DFT results

elemental silver in Fm-3m, Cl–vacancy complex, vacancies in thermal equilibrium, Cl₂ partial pressure of 1 bar, neglecting compound formation by r²SCAN (remark: not checked against measurements) => log10 of the chlorine solubility (atoms per host atom) at 100 °C -3.5, log10 of the chlorine solubility (atoms per host atom) at 400 °C -3.5, log10 of the chlorine solubility (atoms per host atom) at 800 °C -3.4
titanium diboride in P6/mmm, point defect Clᵢ, p(Cl₂) = 1 bar, compound formation neglected by RPBE on rescaled r2SCAN geometries (remark: not checked against measurements) => log10 of the chlorine solubility (atoms per host atom) at 100 °C -165.7, log10 of the chlorine solubility (atoms per host atom) at 400 °C -94.2, log10 of the chlorine solubility (atoms per host atom) at 800 °C -61.0